Simulation summary

[HSE] YRh3P (space group I4mm): energy of formation = -1.12 eV/atom
[WC] AgGaSn₂ (space group P4/mmm): energy of formation = 0.03 eV/atom
[SevenNet-0 (machine-learned potential)] MgZnS2 (space group R-3m): energy of formation = -0.87 eV/atom
[PET-MAD-S 1.6 (machine-learned potential)] BaMgC₄ (space group Cmmm): energy of formation = 0.19 eV/atom
[HSE] MgAu₂Se₄ (space group I4₁/a): energy of formation = -0.41 eV/atom
[r²SCAN+rVV10] TiAg₂ (space group P4/nmm): energy of formation = -0.03 eV/atom
[r²SCAN] HfPt₂Ge₃ (space group Pm): energy of formation = -0.35 eV/atom
[r²SCAN+SOC] TaV₃CN (space group Imm2): energy of formation = -0.70 eV/atom
[AM05] K₂Cu₂SeTe (space group P6̄m2) (remark: doubtful: it includes the strain energy of another functional's geometry): energy of formation = -0.54 eV/atom
[HSE06+D3(BJ)] BiTeS₂ (space group C2): energy of formation = -0.22 eV/atom
[vdW-DF3-opt1] PtTlF6 (space group C2/m) (remark: doubtful: it includes the strain energy of another functional's geometry): energy of formation = -1.58 eV/atom
[AM05] ScY₂AlN₄ (space group P2/m) (remark: doubtful: it includes the strain energy of another functional's geometry): energy of formation = -1.72 eV/atom